r²SCAN on r²SCAN+rVV10 geometries gives a surface O atom (bonded to H and Zr, and to Hf of the adsorbate; 0.2 Å above the adsorbate-free surface's top heavy atom) beside intact adsorbed Hf(MeCp)2Me(OMe) on hydroxylated (-111) face of monoclinic-phase ZrO2 bearing 4.5 bridging OH groups per square nanometer (coverage 0.75 per nm²) a Bader effective charge of oxygen in the ground state of -1.32 e and a QTAIM charge of O in the presence of the core hole, including the hole's charge of -0.90 e.